| formula | case | theory | remark | ¹⁷O quadrupolar coupling constant C_Q [MHz] |
|---|---|---|---|---|
| amorphous InGaZnO4 quenched at 3 K/ps | O atom (bonded to 2 Ga and 2 Zn; 3.44 Å from the defect) at an O vacancy holding one H (charge -1; as H on metal; the missing O was bonded to 2 In and 1 Ga; nearest metals Ga at 1.5 Å, In at 1.8 Å, In at 2.3 Å, Zn at 3.1 Å and Zn at 3.2 Å) | LAK on r2SCAN geometries | such values missed their lab check; a learned potential made the glass; it may ionize in a larger cell; metals trap two of the electrons, and in HSE06 such forms are almost never as stable as charge +1 | 3.21 |